Computed values

r2SCAN+rVV10 with HSE06 band edges gives F-43m CdS(110) on Pnma LaYO3(100) a VBO (CdS relative to LaYO3) of 0.756 eV and a CBO (CdS relative to LaYO3) of -3.49 eV.

r2SCAN+rVV10 with HSE06 band edges predicts that t-HfO2 (001) on a hexagonal BN (0001) substrate has a VBO (HfO2 relative to BN) of -2.25 eV and a CBO (HfO2 relative to BN) of -1.47 eV.

r2SCAN+rVV10 with HSE06 band edges predicts that I4/mmm Ba2ZrO4(001) on P42/mnm MgF2(100) has a VBO (Ba2ZrO4 relative to MgF2) of 4.02 eV and a CBO (Ba2ZrO4 relative to MgF2) of -1.00 eV.

r2SCAN+rVV10 with HSE06 band edges gives high-temperature BaGeO3 (001) on an orthorhombic LaFeO3 (110) substrate a VBO (BaGeO3 relative to LaFeO3) of -0.883 eV and a CBO (BaGeO3 relative to LaFeO3) of 0.964 eV.

r2SCAN+rVV10 with HSE06 band edges gives orthorhombic GeSe (100) on a hexagonal MoSe2 (0001) substrate a VBO (GeSe relative to MoSe2) of 0.490 eV and a CBO (GeSe relative to MoSe2) of 0.420 eV.

r2SCAN+rVV10 with HSE06 band edges predicts that hexagonal InN (10-10) on a monoclinic SrSiO3 (100) substrate, coincidence cell 2 has a VBO (InN relative to SrSiO3) of 2.21 eV and a CBO (InN relative to SrSiO3) of -3.56 eV.

r2SCAN+rVV10 with HSE06 band edges gives hexagonal SrIn2P2 (0001) on a hexagonal MgTe (11-20) substrate a VBO (SrIn2P2 relative to MgTe) of 1.61 eV and a CBO (SrIn2P2 relative to MgTe) of -0.497 eV.

r2SCAN+rVV10 with HSE06 band edges gives cubic Mg2Sn (111) on a hexagonal MoSe2 (0001) substrate a VBO (Mg2Sn relative to MoSe2) of 1.13 eV and a CBO (Mg2Sn relative to MoSe2) of -0.229 eV.

r2SCAN+rVV10 with HSE06 band edges gives Fm-3m CaS(100) on P31c Ge3N4(10-10) a VBO (CaS relative to Ge3N4) of 0.870 eV and a CBO (CaS relative to Ge3N4) of 0.443 eV.

r2SCAN+rVV10 with HSE06 band edges gives orthorhombic LaGaO3 (100) on a cubic AgCl (110) substrate a VBO (LaGaO3 relative to AgCl) of -0.523 eV and a CBO (LaGaO3 relative to AgCl) of 2.62 eV.

r2SCAN+rVV10 with HSE06 band edges gives rhombohedral YOF (0001) on a monoclinic AlGa3N4 (010) [wurtzite (11-20)] substrate a VBO (YOF relative to AlGa3N4) of -1.96 eV and a CBO (YOF relative to AlGa3N4) of 0.967 eV.

r2SCAN+rVV10 with HSE06 band edges gives tetragonal ZnGa2Te4 (100) on a h-YInO3 (10-10) substrate a VBO (ZnGa2Te4 relative to YInO3) of 1.03 eV and a CBO (ZnGa2Te4 relative to YInO3) of -1.01 eV.

r2SCAN+rVV10 with HSE06 band edges predicts that hexagonal CuAlO2 (11-20) on a rhombohedral RbTbSe2 (10-14) substrate (remark: 4f levels left out) has a VBO (CuAlO2 relative to RbTbSe2) of -0.456 eV and a CBO (CuAlO2 relative to RbTbSe2) of 0.508 eV.

r2SCAN+rVV10 with HSE06 band edges gives tetragonal BaSrTi2O6 (110) [perovskite (100)] on a cubic Co3O4 (100) substrate a VBO (BaSrTi2O6 relative to Co3O4) of 0.335 eV and a CBO (BaSrTi2O6 relative to Co3O4) of 0.439 eV.

r2SCAN+rVV10 with HSE06 band edges gives cubic GaAs (110) on a cubic CdTe (110) substrate a VBO (GaAs relative to CdTe) of 0.450 eV and a CBO (GaAs relative to CdTe) of 0.464 eV. As measured, the interface of GaAs with CdTe has a valence band offset of 0.21 eV (in size, (110) face, crystalline CdTe on cleaved GaAs(110), photoemission) and a conduction band offset of 0.03 eV (in size, (001) face, average, CdTe(001) on GaAs(001), photoemission).

r2SCAN+rVV10 with HSE06 band edges gives cubic BaO (100) on a cubic KZnF3 (110) substrate, coincidence cell 2 a VBO (BaO relative to KZnF3) of 4.53 eV and a CBO (BaO relative to KZnF3) of 1.38 eV.